First-principles data

Calculations on the etch step (*O)SiF3 + HF(g) + HF(g) → *OH + HF(g) + SiF4(g) (HF breaking the last Si-O back bond, with a second HF as the proton's relay; once the site has reacted with 2 HF) on (101)-oriented SiO2 in the alpha-cristobalite phase with 4.9 surface F atoms per nm² (1.63 nm² cell) with r²SCAN+rVV10 (remark: not checked against measurements) yield a reaction energy (from the separated reactants to the separated products) of -0.08 eV, a reaction energy (from the separated reactants to the separated products, at the best site found) of -0.18 eV, a reaction energy (from the separated reactants to the adsorbed products, before desorption) of -0.84 eV and a desorption energy of both gaseous products of 0.76 eV. With hybrid DFT (HSE06), we obtain for Ir on Pt's site in free-standing monolayer 1T-PtSe2 (remark: a hybrid suits the metal reservoir poorly; not checked against measurements) a formation energy when neutral (from fcc Ir and fcc Pt) of 0.91 eV. With hybrid DFT (HSE06), we obtain for Nb,N-codoped t-HfO2 (P42/nmc) with 6.25% Nb on the cation sublattice and 3.12% N on the anion sublattice (stress-free, one quasi-random Hf30Nb2O62N2 cell) (remark: not checked against measurements; the tetragonal cell is distorted, and is tetragonal only on average; the cell is held, and may deform if free) a mean optical permittivity of 4.53. Calculations on the gas-phase reaction CH2CHNCH2 → CH2CH + CH2N with a collision-limit estimate on ωB97M-V//PBE0-D3(BJ) with Lindemann falloff (remark: not checked against measurements) yield a log10 of an upper bound on the rate constant in s⁻¹ (300 °C, in 100 Pa of N2) of -14.6. Calculations on a surface Co atom (bonded to 9 Co, and to 2 C and Ru of the adsorbate; level with the adsorbate-free surface's top heavy atom) beside the adsorbed product of the step Ru(dmbd)(CO)3 → Ru(dmbd)(CO)2* + CO* (dmbd = 2,3-dimethylbutadiene) on Co(0001) (clean surface) (coverage 1.19 per nm²) with RPBE ΔSCF on r²SCAN+rVV10 geometries (remark: its lab check passed, but had no case like this; the product may have lower forms; about the mean of a spin-split line) yield a core-level Co 2p3/2 binding-energy shift (relative to the substrate's own line) of -0.07 eV. Calculations on the aqueous conversion of [Co(H2O2)(O2)(H2O)4]⁺ (octahedral, quintet, ligand bound by 1 O and 1 OH, protonated at O and coordinated O) to [Co(HO2)2(H2O)4]⁺ (octahedral, singlet, ligand bound by 2 O, protonated at O ×2) (balanced by liquid water; ligand, in any protonation state: peroxide) with r²SCAN-D4/SMD//B3LYP-D4 with no outer waters (remark: not checked against measurements; a ligand is largely a radical, so the oxidation state is only formal) yield a standard Gibbs energy change at 25 °C of -6.2 kJ/mol. With r²SCAN+rVV10, we obtain for the reaction C2H5O* → C2H4O + H* at a full inhibitor layer of ethanol (bound by EtOH + OH* → C2H5O* + H2O; 3.4 per nm²) on amorphous WO3 slab with a surface OH density of 4.1 per nm², modeling the native oxide on tungsten (1.46 nm² cell) (remark: may be too low, as electrons probably enter the slab's coarsely sampled conduction band; one patch of a glass that a learned potential made) a C-H distance at the transition state (a bond that the reaction breaks) of 1.50 Å and a lower bound on the transition state's imaginary frequency of 1545 cm-1. With dielectric-dependent range-separated hybrid r²SCAN, we obtain for the intra-sublayer S divacancy in free-standing 1T-phase monolayer HfS2 (remark: a shallow level, mostly set by the cell's size; depends on the cell's size; such values missed their lab check) a transition level above valence band (+2/+1) of 2.05 eV, a transition level below conduction band (+2/+1) of 1.01 eV, a transition level relative to the vacuum level (+2/+1) of -5.45 eV, a transition level above valence band (+1/0) of 2.43 eV, a transition level below conduction band (+1/0) of 0.62 eV and a transition level relative to the vacuum level (+1/0) of -5.06 eV. Calculations on F-43m SiGe containing 7.3×10²⁰ cm⁻³ of C_Si defects (3.12% of Si sites) (ordered alloy, periodic array of neutral dopants, at the undoped r2SCAN lattice, site symmetry -43m) with DFT (r2SCAN) (remark: not checked against measurements) yield a mean nearest-neighbor distance of C of 2.113 Å, a displacement of C from the lattice site of 0.00 Å and a mean nearest-neighbor distance of the replaced atom in the undoped host of 2.402 Å. With r²SCAN with spin–orbit coupling + Boltzmann transport with a constant mean free path, we obtain for hexagonal NiPW (space group P-62m) (r2SCAN structure) (remark: the same calculation in r2SCAN missed its lab check) an apparent carrier density from the size of the mean Hall coefficient at 295 K of 1.29 ×10²² cm⁻³ and a Hall mobility at 295 K per nm of mean free path of 2.74 cm²/(V s). Calculations on (Y, Li) co-doped rutile TiO2 (2 Ti-site Y and 2 interstitial Li in 8 f.u.) (lowest arrangement found, stress-free, space group Ima2, the ideal rutile cell's axes a ≤ b) with DFT-PBEsol (remark: not checked against measurements; functionals disagree on how polar it is; the cell is polar, so this may be a frozen ferroelectric's response; undoped rutile TiO2 comes out much too soft; includes local shifts around the defects) yield an ionic polarization from formal charges of 21.1 μC/cm². With transition-state theory on PBEsol with r²SCAN+rVV10's prefactor, we obtain for one adsorbed Ir atom on a (100)-oriented Cu substrate compressed by 3% along both in-plane directions (remark: not checked against measurements; the prefactor is assumed, and may be tenfold off) a rate per path of exchange with a surface atom (25 °C) of 0.012 s⁻¹, a rate per path of exchange with a surface atom (100 °C) of 9.6 s⁻¹, a rate per path of exchange with a surface atom (250 °C) of 19000 s⁻¹ and a rate per path of exchange with a surface atom (400 °C) of 1.3e+06 s⁻¹. With HSE06 on r²SCAN geometries, we obtain for an O atom (bonded to 1 In, 1 Ga and 1 Zn; 3.90 Å from the defect) at interstitial H (charge +1; as a hydroxyl; nearest metals Zn at 2.5 Å, Ga at 2.6 Å, In at 2.6 Å, Zn at 2.9 Å and In at 3.1 Å) in amorphous InGaZnO4 (cooled at 270 K/ps) (remark: such values missed their lab check; a learned potential made the glass) a quadrupole coupling C_Q of ¹⁷O of 5.05 MHz. With harmonic transition-state theory on RPBE//rev-vdW-DF2, we obtain for the elementary step c-(C(CH)CCCHCH)* → CHCCHCHCC* on the silicon-terminated PtSi(011) surface (cell with b < a < c) a log10 of the forward rate constant in s⁻¹ (200 °C) of -11.7, a log10 of the forward rate constant in s⁻¹ (300 °C) of -7.2, a log10 of the forward rate constant in s⁻¹ (400 °C) of -4.0 and a log10 of the backward rate constant in s⁻¹ (300 °C) of -6.4. Calculations on S at the Rh(111)/N-terminated wurtzite AlN(000-1) coincidence interface (one solute atom per 0.75 nm², matched at 4:3 surface cells, rotated by 30°, AlN strained by -0.1% and -0.1%) with DFT (r2SCAN) (remark: not checked against measurements; an idealized interface, with no sites tried inside the AlN) yield a free-surface segregation energy from a substitutional site in bulk Rh (negative if bound) (solute on the Rh fracture surface) of -3.51 eV. Calculations on the Y-H pair (Y_Ti–H_i) in anatase (titania) (in its lowest form at each charge) with DFT (r2SCAN) (remark: not checked against measurements) yield a lowest principal value of the elastic dipole (positive if it expands the crystal) (charge 0) of 17.8 eV, a middle principal value of the elastic dipole (positive if it expands the crystal) (charge 0) of 20.4 eV and a highest principal value of the elastic dipole (positive if it expands the crystal) (charge 0) of 27.2 eV. With DFT (r2SCAN), we obtain for polar orthorhombic (Pca2_1) Hf0.5Zr0.5O2, V on 12.5% of cation sites, compensating cation vacancies on 3.12% of cation sites (stress-free, one quasi-random Zr14Hf13V4O64 cell, single domain, axis 1 the long one and 3 along the polarization as counted from fluorite) (remark: not checked against measurements; the polar phase is strongly distorted) a piezoelectric constant d33,f of a clamped film (along c) of -7.88 pm/V. With r²SCAN on HSE06 geometries, we obtain for Au on Hf's site in monoclinic HfO2 (space group P21/c) (charge -2, spin 1/2, about C1 symmetry) a net spin on all the Au atoms of 0.52 electrons, a net spin on all the Hf atoms of 0.03 electrons and a net spin on all the O atoms of 0.45 electrons. Calculations on Cl on C's site next to a vacancy of C in 4H-SiC (space group P63mc) (4H polytype, charge +2, spin 1/2, on the quasi-cubic site of C and the quasi-cubic site of C, about C1 symmetry, nucleus: Cl with 3 Si at 2.23 to 2.29 Å, part of the defect, 3.59 Å from the atom with the most spin) with hybrid DFT (HSE06) yield a quadrupole coupling eQVzz/h of ³⁵Cl of 21.6 MHz, a field-gradient asymmetry η of 0.14, a net spin on the atom (in its Voronoi cell) of -0.004 electrons, a net s spin on the atom (in its PAW sphere) of -0.001 electrons, a net p spin on the atom (in its PAW sphere) of -0.001 electrons and a net d spin on the atom (in its PAW sphere) of -0.001 electrons. With DFT-PBEsol, we obtain for Zn hopping between interstitial positions in CuAu-I ordered As2GaIn (an ordered alloy, path: the lowest for long-range travel within one plane, charge +2) (remark: a rival form or path lies close; not checked against measurements) a lowest principal value of the saddle's elastic dipole less the ground state's orientation average (positive if it expands the crystal) of -1.9 eV, a middle principal value of the saddle's elastic dipole less the ground state's orientation average (positive if it expands the crystal) of -1.7 eV and a highest principal value of the saddle's elastic dipole less the ground state's orientation average (positive if it expands the crystal) of -1.2 eV. Calculations on the ligand transfer F* + BCl3 → Cl* + BFCl2, which hands Cl to a top Zr atom (originally bonded to 5 F and 3 O) on F-terminated m-ZrO2(-111) (18.0 F nm⁻²) (1.33 nm² cell) with ωB97M-V//r²SCAN+rVV10 (remark: not checked against measurements; includes a rearrangement after desorption; the starting site has a lower form; the surface is metastable, as it has a lower form) yield a desorption energy of the gaseous product of -0.08 eV. With rev-vdW-DF2, we obtain for Co(acac) adsorbed on Al/Co-terminated CoAl(110) (acac: acetylacetonate) (remark: the program warned about an electronic state) a longest C-O bond length within the adsorbate of 1.39 Å and a Co-O bond length within the adsorbate of 1.88 Å. With DD-r²SCAN, we obtain for a substitutional Te impurity at the O site in monoclinic gallia (on the O site with 3 Ga neighbours at a mean 1.91 Å, net spin 1 μB at charge +3 and 0 μB at charge +2) (remark: one charge is never the lowest (negative U); the host also self-traps holes; such values missed their lab check) a vertical emission energy if radiative (hole capture at charge +2) of 0.97 eV and a vertical photoionization energy (hole release from charge +3) of 3.33 eV. Calculations on the reaction CH* → C* + H* on TaSi2(10-12) with non-spin-polarized r²SCAN+rVV10//rev-vdW-DF2 in VASP (remark: the same calculation in rev-vdW-DF2 missed its lab check; these minima needn't be the lowest) yield a forward barrier from the local minimum just before the transition state of 1.387 eV and a reverse barrier from the local minimum just after the transition state of 0.574 eV. Calculations on one Kr atom in amorphous hydrogenated silicon carbonitride (a-SiCN:H) containing 39 at.% hydrogen (Si36N22C28H54 model) with transition-state theory on rev-vdW-DF2 on r²SCAN+rVV10 geometries (remark: not checked against measurements; the glass is a bond-switching model; uncertain by an order of magnitude or more; a real film may be far more permeable) yield a log10 of the permeability in mol/(m s Pa) (dilute gas, 25 °C, median over 5 cells) of -31.5, a log10 of the permeability in mol/(m s Pa) (dilute gas, 200 °C, median over 5 cells) of -25.1 and a log10 of the permeability in mol/(m s Pa) (dilute gas, 400 °C, median over 5 cells) of -21.9. With rev-vdW-DF2, we obtain for Al(C2H5) on Al/Rh-terminated RhAl(110) a net Bader charge on the adsorbate of 1.07 e, a work function change on adsorption (one adsorbate per 1.01 nm²) of -0.35 eV and a highest harmonic wavenumber of the adsorbate of 2992 cm-1. Calculations on Ru(CH2C(CH)CH2)(CO)3 adsorbed on Ru/Si-terminated CsCl-type RuSi(110) with rev-vdW-DF2 yield a net Bader charge on the adsorbate of -1.44 e, a work function change on adsorption (one adsorbate per 1.7 nm²) of 0.12 eV and a highest harmonic wavenumber of the adsorbate of 3109 cm-1. Calculations on isopropoxodimethylaluminium adsorbed on bare Mo(110) slab (1.12 nm² cell) with r²SCAN+rVV10 yield a shortest distance from the molecule's Al to the surface's Mo of 2.70 Å, a shortest distance from the molecule's O to the surface's Mo of 2.21 Å, a shortest distance from the molecule's C to the surface's Mo of 2.50 Å, an elongation of the molecule's most stretched Al-O bond on adsorption of 11 % and a net Bader charge of the adsorbed molecule of -0.39 e. Calculations on gaseous GaClI2 (name: chlorodiiodogallium) with CCSD(T)//ωB97X-D3(BJ) (remark: not checked against measurements) yield an adiabatic ionization energy of 9.63 eV and an adiabatic electron affinity of 2.03 eV. Calculations on Ce-substituted Pbca ZrO2 (antipolar orthorhombic), Ce/(all cations) = 6.25% (clamped to the polar phase's (111) plane at -2% biaxial strain, in its own lowest orientation, one quasi-random Zr30Ce2O64 cell) with r²SCAN+rVV10 (remark: not checked against measurements) yield a calculated band gap (counting any defect levels) of 2.62 eV. With HSE06 + Boltzmann transport with a constant mean free path, we obtain for cubic La6Pd13Zn4 (space group Im-3m) (r2SCAN structure) (remark: the same calculation in r2SCAN missed its lab check) an apparent carrier density from the size of the mean Hall coefficient at 295 K of 3.50 ×10²² cm⁻³ and a Hall mobility at 295 K per nm of mean free path of 0.653 cm²/(V s). With RPBE ΔSCF on r²SCAN+rVV10 geometries, we obtain for an O atom (bonded to C; one of 2 alike) of intact adsorbed CoCp(CO)2 on Rh(111) (clean surface) (coverage 1.01 per nm²) (remark: not checked against measurements; at best metastable, as a reacted form is lower) a core-level O 1s binding-energy shift (relative to O bonded to C in gaseous CoCp(CO)2, after adding the adsorbate-free surface's work function) of -2.80 eV.